DFT results

Q: What does DFT (LDA) give for a neutral Te-on-Se antisite in Zn2SeTe (R3m) (under +0.5% of biaxial strain in the (0001) plane ({111} on the underlying cubic axes), 28-atom cell, from the pure elements)?
A: The defect formation energy is 0.36 eV.

Q: What does DFT-PBE give for neutral interstitial B in GaBSb₂ (P-4m2) (64-atom supercell, referenced to the pure elements)?
A: The defect formation energy is 1.98 eV.

Task: estimate the DFT-PBEsol result for a neutral Se vacancy (site 1 of 2) in Sc4Se3Te3 (P1) (30-atom cell, from the pure elements).
Answer: defect formation energy 2.26 eV

Task: estimate the AM05 result for a neutral Te vacancy (site 3 of 3) in Mo₂SeTe₃ (P3m1) (24-atom supercell, referenced to the pure elements) (remark: doubtful: it includes the strain energy of another functional's geometry).
Answer: defect formation energy 2.91 eV

Q: What does SevenNet-l3i5+D3(BJ) (machine-learned potential) give for a neutral H vacancy (site 2 of 2) in NaH2As3O9 (P-1) (30-atom cell, from the pure elements)?
A: The defect formation energy is 2.77 eV.

Q: What does DFT-r2SCAN give for a neutral Sn-on-Si antisite in Mg₂SnSiN₄ (I-4) (40-atom supercell, referenced to the pure elements) (remark: doubtful: it includes the strain energy of another functional's geometry)?
A: The defect formation energy is 3.50 eV.

Q: What does DFT-r2SCAN give for a neutral N interstitial in NbMo2CN2 (P3m1) (24-atom cell, from the pure elements)?
A: The defect formation energy is 3.58 eV.

Q: What does revPBE give for a neutral Sn-on-Ge antisite (site 2 of 3) in SnGe₇ (I-42m) (Sn-rich case, periodic cell with 32 atoms) (remark: doubtful: it includes the strain energy of another functional's geometry)?
A: The defect formation energy is 0.44 eV.

Task: estimate the DFT-PBE result for a neutral N vacancy (next to 3 Al, 1 Ga and 2 Sc) in Sc₃GaAl₄N₈ (R-3m) (32-atom supercell, referenced to the pure elements).
Answer: defect formation energy 3.37 eV

Q: What does SCAN give for a neutral Ti-on-Zr antisite (site 2 of 2) in HfZr₂Ti₂N₅ (Cm) (30-atom supercell, referenced to the pure elements) (remark: doubtful: it includes the strain energy of another functional's geometry)?
A: The defect formation energy is 0.19 eV.

Q: What does PET-OMat-S (machine-learned potential) give for a neutral W-on-Mo antisite (next to 5 Ge and 5 Si) in WMo3Ge4Si4 (P4mm) (24-atom cell, from the pure elements)?
A: The defect formation energy is 0.52 eV.

Q: What does PET-MAD-S 1.6 (machine-learned potential) give for a neutral Se vacancy (next to 6 Sb) in GeSb2Se4 (R3m) (28-atom cell, from the pure elements) (remark: doubtful: it includes the strain energy of another functional's geometry)?
A: The defect formation energy is 1.67 eV.

Q: What does DFT (LDA) give for a neutral P-on-Al antisite (3-fold site) in Al2NP (R3m) (28-atom cell, from the pure elements)?
A: The defect formation energy is 2.99 eV.

Q: What does r2SCAN+D3(BJ)-ATM give for a neutral Si vacancy in beta-Y₂Si₂O₇ (C2/m) (33-atom supercell, referenced to the pure elements)?
A: The defect formation energy is 16.11 eV.

Q: What does DFT (LDA) give for neutral interstitial Te in Mo₃S₄SeTe (Cm) (27-atom supercell, referenced to the pure elements) (remark: doubtful: it includes the strain energy of another functional's geometry)?
A: The defect formation energy is 4.07 eV.

Task: estimate the MACE-MPA-0 (machine-learned potential) result for a neutral Si vacancy (site 1 of 4) in GeSi₂N₄ (Pm) (28-atom supercell, referenced to the pure elements).
Answer: defect formation energy 11.47 eV